DFT results

formula  space group  system  method  result
delafossite CuGaO2  -  +3.38% shear strain between [1-100] and [0001]  HSE06  mean nearest-neighbour (NN) spacing 1.893 Å; minimum first-shell distance around Cu 1.860 Å; longest Cu bond length in the first coordination shell 1.860 Å
TaPt2Pd  Pmmn  +1.6% biaxial strain in the (001) plane, other dimensions held  r2SCAN  mean nearest-neighbour (NN) spacing 2.776 Å; minimum first-shell distance around Ta 2.773 Å; longest Ta bond length in the first coordination shell 2.854 Å
Sc8In2AlGa  Imm2  +4.5% biaxial strain in the (100) plane, other dimensions held  r2SCAN  mean nearest-neighbour (NN) spacing 2.994 Å; minimum first-shell distance around Al 2.941 Å; longest Al bond length in the first coordination shell 3.407 Å
MnRu2PdCo2  P4mm  on the lattice of MnFe2PdCo2  PBEsol  mean nearest-neighbour (NN) spacing 2.441 Å; mean first-shell distance at the Ru site 2.598 Å
MoRu6  C2/m  -2.4% biaxial strain in the (001) plane, other dimensions held  r2SCAN  mean nearest-neighbour (NN) spacing 2.628 Å; minimum first-shell distance around Mo 2.649 Å; longest Mo bond length in the first coordination shell 2.704 Å
RbCrSe2  R-3m  spins up-down-up-down  PBEsol  mean nearest-neighbour (NN) spacing 2.747 Å
Ni4CuAl3  P4/mmm  on the lattice of Ni4AuAl3  r2SCAN  mean nearest-neighbour (NN) spacing 2.517 Å; ⟨d⟩ from the Cu site to its 12 NNs 2.625 Å
Sr2SH2  P-3m1  +6.75% shear strain between [1-100] and [0001]  HSE06  mean nearest-neighbour (NN) spacing 2.598 Å; minimum first-shell distance around S 2.926 Å; longest S bond length in the first coordination shell 3.027 Å
ZrMoSe4  Cm  on the lattice of TiMoSe4  r²SCAN+D3(BJ)  mean nearest-neighbour (NN) spacing 2.553 Å; ⟨d⟩ from the Zr site to its 6 NNs 2.639 Å
BaGa2Se4  Cccm  +2.25% biaxial strain in the (010) plane, other dimensions held  r2SCAN  mean nearest-neighbour (NN) spacing 2.575 Å; minimum first-shell distance around Ba 3.452 Å; longest Ba bond length in the first coordination shell 3.456 Å
LiLa2NbO6  P21/c  +1% uniaxial strain along [001], other dimensions held  r2SCAN  mean nearest-neighbour (NN) spacing 2.087 Å; minimum first-shell distance around La 2.389 Å; longest La bond length in the first coordination shell 2.840 Å
Ti4Co3IrP4  P-43m  on the lattice of Ti4Co3IrAs4  HSE06  mean nearest-neighbour (NN) spacing 2.416 Å; ⟨d⟩ from the P site to its 10 NNs 2.661 Å
LuN2  Fm-3m  on the lattice of NpN2  PBEsol  mean nearest-neighbour (NN) spacing 2.237 Å; ⟨d⟩ from the Lu site to its 8 NNs 2.237 Å
WMoC  Pca2_1  +1.6% uniaxial strain along [001], other dimensions held  r2SCAN  mean nearest-neighbour (NN) spacing 2.112 Å; minimum first-shell distance around C 2.109 Å; longest C bond length in the first coordination shell 2.141 Å
LuNiO3  Pnma  +4.5% shear strain between [010] and [100]  r2SCAN  mean nearest-neighbour (NN) spacing 1.976 Å; minimum first-shell distance around Ni 1.905 Å; longest Ni bond length in the first coordination shell 2.009 Å
CdAl2GeO6  P-3m1  on the lattice of ZnAl2GeO6  r²SCAN+D3(BJ)  mean nearest-neighbour (NN) spacing 1.838 Å; ⟨d⟩ from the Cd site to its 6 NNs 2.234 Å
Sc4CoCu2Ga  R-3m  +2.4% biaxial strain in the (10-10) plane, other dimensions held  r2SCAN  mean nearest-neighbour (NN) spacing 2.755 Å; minimum first-shell distance around Ga 2.871 Å; longest Ga bond length in the first coordination shell 3.283 Å
Rb2TaBr6  Fm-3m  on the lattice of Cs2TaBr6  r2SCAN  mean nearest-neighbour (NN) spacing 2.854 Å; ⟨d⟩ from the Rb site to its 12 NNs 3.839 Å
Mg2HgS2Te  Imm2  on the lattice of Cd2HgS2Te  PBEsol  mean nearest-neighbour (NN) spacing 2.567 Å; ⟨d⟩ from the Mg site to its 4 NNs 2.595 Å
LaMn2Sn2N  Cmmm  on the lattice of LaMn2Ge2N  PBEsol  mean nearest-neighbour (NN) spacing 2.290 Å; ⟨d⟩ from the Sn site to its 5 NNs 2.502 Å
TiPt2S2Se4  Cm  on the lattice of ZrPt2S2Se4  HSE06+D3  mean nearest-neighbour (NN) spacing 2.434 Å; ⟨d⟩ from the Ti site to its 6 NNs 2.507 Å
PbMg2Se2Te  Immm  +2.25% uniaxial strain along [001], other dimensions held  HSE06  mean nearest-neighbour (NN) spacing 2.802 Å; minimum first-shell distance around Mg 2.676 Å; longest Mg bond length in the first coordination shell 3.058 Å
BeAg2GeS4  I-42m  on the lattice of BeAg2SnS4  r2SCAN  mean nearest-neighbour (NN) spacing 2.311 Å; ⟨d⟩ from the Ge site to its 4 NNs 2.277 Å
TaSiCSn  Pmm2  on the lattice of PbSiCSn  r2SCAN  mean nearest-neighbour (NN) spacing 2.380 Å; ⟨d⟩ from the Ta site to its 8 NNs 3.171 Å